Computed values

dried a-SiO2 with strained, exposed Si sites and 1.4 free OH/nm², reaction SiH4 → SiH3* + H* (opening one of the surface's Si-O bonds), 1.45 nm² periodic slab, gas held at 10 Pa | transition-state theory on rev-vdW-DF2//r2SCAN+rVV10 (remark: this method missed its lab check on sticking probabilities; one patch of a glass that a learned potential made; the slab has a lower form) | Arrhenius activation energy of the reaction from the adsorbed state (250 °C) 0.40 eV | log10 of the rate constant of the reaction from the adsorbed state in s⁻¹ (250 °C) 7.2 | log10 of the reverse rate constant in s⁻¹ (250 °C) -0.9 | log10 of the forward rate per site in s⁻¹, ignoring the reverse reaction (250 °C) -0.3
Ru(0001) (clean surface), reaction NH3 → NH2* + H*, 1.01 nm² periodic slab, gas held at 10 Pa | transition-state theory on optB88-vdW//r2SCAN+rVV10 (remark: r2SCAN+rVV10 missed its lab check on sticking probabilities) | Arrhenius activation energy of the reaction from the adsorbed state (250 °C) 1.09 eV | log10 of the rate constant of the reaction from the adsorbed state in s⁻¹ (250 °C) 1.7 | log10 of the reverse rate constant in s⁻¹ (250 °C) 0.5 | log10 of the reaction probability per collision (250 °C) -3.8